Task: estimate the HSE06 result for Na₃PdH₅ [P4/mbm, tetragonal].
Answer: calculated energy band gap 3.4 eV

Q: What does HSE06 give for CaCuP₂O₇ [P1̄, triclinic]?
A: The calculated energy band gap is 4.2 eV.

Q: What does HSE06 give for Na₂BiGaBr₆ [R3, rhombohedral]?
A: The calculated energy band gap is 2.8 eV.

Task: estimate the HSE06 result for K₂SrAsS₄ [P1, triclinic].
Answer: calculated energy band gap 2.6 eV